Calculated properties

Task: estimate the HSE06 (relaxed in HSE06) + transition-state theory with r2SCAN prefactors result for amorphous InGaZnO₄ with an O vacancy, quenched at a rate of 3 K/ps (number of atoms: 168, sample index: 5) (remark: a learned potential made the glass; not checked against measurements).
Answer: Ea of defect diffusion in charge state +2, 100–400 °C 1.65 eV and log10 of the Arrhenius prefactor of the diffusivity in cm²/s for charge +2 between 100 and 400 °C -0.9

Q: What does HSE06 + transition-state theory with r2SCAN prefactors give for oxygen vacancy in amorphous indium–gallium–zinc oxide (In:Ga:Zn atomic ratio 3:1:2) (number of atoms: 168, sample index: 2) (remark: a learned potential made the glass; not checked against measurements)?
A: The Ea of defect diffusion in charge state +2, 100–400 °C is 1.44 eV and the log10 of the Arrhenius prefactor of the diffusivity in cm²/s for charge +2 between 100 and 400 °C is -2.1.

Q: What does DD-PBE0 + transition-state theory with r2SCAN prefactors give for amorphous Ga₂O₃ with an O vacancy (number of atoms: 180, sample index: 2) (remark: a learned potential made the glass; not checked against measurements)?
A: The Ea of defect diffusion in charge state +2, 100–400 °C is 1.81 eV and the log10 of the Arrhenius prefactor of the diffusivity in cm²/s for charge +2 between 100 and 400 °C is -1.6.

Task: estimate the HSE06 + transition-state theory with r2SCAN prefactors result for oxygen vacancy in amorphous indium–gallium–zinc oxide (In:Ga:Zn atomic ratio 2:1:3) (number of atoms: 162, sample index: 1) (remark: a learned potential made the glass; not checked against measurements; corrected for the glass's own relaxation).
Answer: Ea of defect diffusion in charge state +2, 100–400 °C 1.77 eV and log10 of the Arrhenius prefactor of the diffusivity in cm²/s for charge +2 between 100 and 400 °C -1.8

Q: What does DD-PBE0 + transition-state theory with r2SCAN prefactors give for oxygen vacancy in amorphous indium–gallium–zinc oxide (In:Ga:Zn atomic ratio 5:1:6) (number of atoms: 162, sample index: 5) (remark: a learned potential made the glass; not checked against measurements)?
A: The Ea of defect diffusion in charge state +2, 100–400 °C is 1.06 eV and the log10 of the Arrhenius prefactor of the diffusivity in cm²/s for charge +2 between 100 and 400 °C is -1.2.

Task: estimate the DD-PBE0 + transition-state theory with r2SCAN prefactors result for oxygen vacancy in amorphous indium–gallium–zinc oxide (In:Ga:Zn atomic ratio 1:3:2) (number of atoms: 168, sample index: 5) (remark: a learned potential made the glass; not checked against measurements).
Answer: Ea of defect diffusion in charge state +2, 100–400 °C 1.70 eV and log10 of the Arrhenius prefactor of the diffusivity in cm²/s for charge +2 between 100 and 400 °C -0.7

Q: What does HISS + transition-state theory with r2SCAN prefactors give for H_i in a-In-Ga-Zn-O (In:Ga:Zn = 1:1:2) (number of atoms: 162, sample index: 7) (remark: a learned potential made the glass; the activation energy is too high, to judge by measurements; corrected for the glass's own relaxation)?
A: The Ea of defect diffusion in charge state +1, 100–400 °C is 1.21 eV and the log10 of the Arrhenius prefactor of the diffusivity in cm²/s for charge +1 between 100 and 400 °C is -1.3.

Task: estimate the DD-PBE0 + transition-state theory with r2SCAN prefactors result for V_O in amorphous In-Ga-O (In:Ga = 3:1 at. ratio) (number of atoms: 180, sample index: 2) (remark: a learned potential made the glass; not checked against measurements).
Answer: Ea of defect diffusion in charge state +2, 100–400 °C 1.74 eV and log10 of the Arrhenius prefactor of the diffusivity in cm²/s for charge +2 between 100 and 400 °C -0.6

Q: What does DD-PBE0 + transition-state theory with r2SCAN prefactors give for interstitial H in amorphous In2O3 (180-atom sample no. 2) (remark: a learned potential made the glass; the activation energy is too high, to judge by measurements)?
A: The Ea of defect diffusion in charge state +1, 100–400 °C is 1.19 eV and the log10 of the Arrhenius prefactor of the diffusivity in cm²/s for charge +1 between 100 and 400 °C is -1.7.

Q: What does DD-PBE0 + transition-state theory with r2SCAN prefactors give for an O vacancy in amorphous In-Zn oxide (In:Zn = 1:5) (mean over samples) (remark: a learned potential made the glass; not checked against measurements)?
A: The Ea of defect diffusion in charge state +2, 100–400 °C is 1.29 eV.

Task: estimate the DD-PBE0 + transition-state theory with r2SCAN prefactors result for V_O in amorphous In-Ga-O (In:Ga = 2:1 at. ratio) (number of atoms: 180, sample index: 6) (remark: a learned potential made the glass; not checked against measurements; corrected for the glass's own relaxation).
Answer: Ea of defect diffusion in charge state +2, 100–400 °C 1.61 eV and log10 of the Arrhenius prefactor of the diffusivity in cm²/s for charge +2 between 100 and 400 °C -1.1

Task: estimate the HSE06 + transition-state theory with r2SCAN prefactors result for an O vacancy in amorphous In-Ga-Zn oxide (In:Ga:Zn = 2:3:1) (174-atom sample no. 2) (remark: a learned potential made the glass; not checked against measurements; corrected for the glass's own relaxation).
Answer: Ea of defect diffusion in charge state +2, 100–400 °C 1.84 eV and log10 of the Arrhenius prefactor of the diffusivity in cm²/s for charge +2 between 100 and 400 °C -1.8

Q: What does HISS + transition-state theory with r2SCAN prefactors give for interstitial H in amorphous Ga-Zn oxide (Ga:Zn = 1:5) (150-atom sample no. 6) (remark: a learned potential made the glass; the activation energy is too high, to judge by measurements)?
A: The Ea of defect diffusion in charge state +1, 100–400 °C is 1.51 eV and the log10 of the Arrhenius prefactor of the diffusivity in cm²/s for charge +1 between 100 and 400 °C is -1.5.

Q: What does HSE06 (relaxed in HSE06) + transition-state theory with r2SCAN prefactors give for H_i in a-In-Ga-Zn-O (In:Ga:Zn = 2:2:1) (number of atoms: 168, sample index: 6) (remark: a learned potential made the glass; the activation energy is too high, to judge by measurements; corrected for the glass's own relaxation)?
A: The Ea of defect diffusion in charge state +1, 100–400 °C is 1.27 eV and the log10 of the Arrhenius prefactor of the diffusivity in cm²/s for charge +1 between 100 and 400 °C is -1.4.

Task: estimate the DD-PBE0 + transition-state theory with r2SCAN prefactors result for H_i in a-In-Ga-Zn-O (In:Ga:Zn = 1:4:1) (number of atoms: 174, sample index: 8) (remark: a learned potential made the glass; the activation energy is too high, to judge by measurements).
Answer: Ea of defect diffusion in charge state +1, 100–400 °C 1.49 eV and log10 of the Arrhenius prefactor of the diffusivity in cm²/s for charge +1 between 100 and 400 °C -0.4

Q: What does r2SCAN + transition-state theory give for H_i in a-In-Ga-Zn-O (In:Ga:Zn = 2:1:1) (number of atoms: 171, sample index: 7) (remark: a learned potential made the glass; the activation energy is too high, to judge by measurements)?
A: The Ea of defect diffusion in charge state +1, 100–400 °C is 1.15 eV and the log10 of the Arrhenius prefactor of the diffusivity in cm²/s for charge +1 between 100 and 400 °C is -0.8.